[DFT-PBEsol] rhombohedral TiWNb₂C₄ (space group R3m), neutral point defect Ti_W, 32-atom cell, μi = μi(pure element): energy of formation = -2.43 eV
[r2SCAN+SOC] Hf6Al2N (space group Fm-3m), neutral N vacancy, 36-atom cell, from the pure elements (remark: doubtful: it includes the strain energy of another functional's geometry): energy of formation = 3.42 eV
[MS0] orthorhombic AlIn₂ScN₄ (space group Amm2), neutral point defect V_In, 32-atom cell, μi = μi(pure element) (remark: doubtful: it includes the strain energy of another functional's geometry): energy of formation = 5.10 eV
[SevenNet-0 (machine-learned potential)] orthorhombic BiIrSc₂O₈ (space group Cmmm), neutral point defect Fᵢ, 24-atom cell, μi = μi(pure element) (remark: not the ground state): energy of formation = -0.52 eV
[DFT-PBEsol] tetragonal MnMgSe₂O₈ (space group I4̄m2), neutral point defect Mg_Se (site 2 of 2), 36-atom cell, μi = μi(pure element): energy of formation = -2.90 eV
[DFT (LDA)] trigonal MoW₂Se₂Te₄ (space group P3m1), neutral point defect V_Mo, 36-atom cell, μi = μi(pure element) (remark: doubtful: it includes the strain energy of another functional's geometry): energy of formation = 3.19 eV
[LAK] trigonal Mo₂Se₃Te (space group P3m1), neutral point defect Mo_Se (site 2 of 3), 24-atom cell, μi = μi(pure element) (remark: doubtful: it includes the strain energy of another functional's geometry): energy of formation = 4.58 eV
[DFT-HSE06] orthorhombic BiY₆Mg₅ (space group Immm), neutral point defect V_Y (next to 2 Bi, 6 Mg and 6 Y), 24-atom cell, μi = μi(pure element) (remark: doubtful: it includes the strain energy of another functional's geometry): energy of formation = 1.52 eV
[DFT-r2SCAN] orthorhombic Co₅RuTaTi (space group Pmm2), neutral point defect V_Ti, 32-atom cell, μi = μi(pure element) (remark: doubtful: the cells may be in different spin or electronic states, so their differences needn't come from the stated change): energy of formation = 1.25 eV
[DFT-r2SCAN] tetragonal AlFeSr₂O₆ (space group P4/mmm), neutral point defect V_Sr, 40-atom cell, μi = μi(pure element) (remark: doubtful: it includes the strain energy of another functional's geometry): energy of formation = 9.68 eV
[r2SCAN+rVV10] tetragonal PdRhFe₂ (space group P4/mmm), neutral point defect Rh_Fe, 32-atom cell, μi = μi(pure element) (remark: doubtful: it includes the strain energy of another functional's geometry): energy of formation = 0.38 eV
[DFT-PBEsol] triclinic NiSe₂V₂O₁₀ (space group P1̄), neutral point defect v_Se, 30-atom cell, μi = μi(pure element): energy of formation = 4.10 eV
[SevenNet-l3i5+D3(BJ) (machine-learned potential)] trigonal La₂H₂Cl₃I (space group P3m1), neutral point defect Clᵢ, 32-atom cell, μi = μi(pure element): energy of formation = -0.24 eV
[DFT-r2SCAN] cubic ZnRhSb (space group F4̄3m), neutral point defect V_Zn, 24-atom cell, μi = μi(pure element): energy of formation = 0.95 eV
[DFT-HSE06] V2PdAgS4 (space group P-3m1), neutral Pd-on-S antisite (next to 1 Ag and 3 V), 32-atom cell, from the pure elements (remark: doubtful: it includes the strain energy of another functional's geometry): energy of formation = 3.14 eV
[PET-OMat-S (machine-learned potential)] hexagonal Ni₂Si₃ (space group P6₃/mmc), neutral point defect V_Si (6-fold site), Si-rich environment, 40 atoms per supercell: energy of formation = 2.19 eV